CF2 on Ge(111) whose top Ge atoms each carry one Cl, associative (non-dissociative) adsorption at 0.80 nm⁻² / rev-vdW-DF2//r2SCAN+rVV10 (remark: not checked against measurements; at best metastable, as a reacted form is lower in r2SCAN+rVV10) / ΔE_ads (negative means binding): -0.12 eV
protonolysis reaction Al(CH3)2Cl + (CH3)3CNH2 → Al((CH3)3CNH)(CH3)2 + HCl in the gas phase / collision-limit rate theory on CCSD(T)//ωB97X-D3(BJ) (remark: the same calculation in ωB97M-V missed its lab check on rates; no saddle was found, and the real rate may be far lower) / decadic logarithm of an upper limit on the reaction rate constant in cm³ per molecule per second at 100 °C in the high-pressure limit: -21.5 / decadic logarithm of an upper limit on the reaction rate constant in cm³ per molecule per second at 200 °C in the high-pressure limit: -19.3 / decadic logarithm of an upper limit on the reaction rate constant in cm³ per molecule per second at 300 °C in the high-pressure limit: -17.9 / decadic logarithm of an upper limit on the reaction rate constant in cm³ per molecule per second at 400 °C in the high-pressure limit: -16.8
regular C-C bond with an additional N near the polar 4H-SiC/SiO2 interface (model 4), d = 1.1 Å into 4H-SiC, interface 1: SiO2/Si-face 4H-SiC(0001) / HISS (remark: one site in one model; the passivant doesn't stay bonded at the defect; the defect moves or rebonds away from this site; includes a wider rearrangement of the stack; not checked against measurements) / reaction energy ΔE for passivation with N2 molecules as the atom reservoir (ΔE < 0 if exothermic, E_F at midgap in 4H-SiC): 0.96 eV / passivation reaction energy (negative if exothermic) from NH3, releasing 3/2 H2, Fermi level at mid-gap of 4H-SiC: 2.19 eV
wurtzite aluminum nitride (P6_3mc, no. 186), Zn_Al–Hf_Al complex, charge 0, atom: Hf with 4 N at 2.00 to 2.04 Å, part of the defect / PBEsol ΔSCF on r2SCAN geometries (remark: such values missed their lab check, which had only other elements; the frozen core may make Hf's shifts 10 to 20% too large) / ΔE_B(Hf 4f) relative to Hf_Al (q = +1): -0.66 eV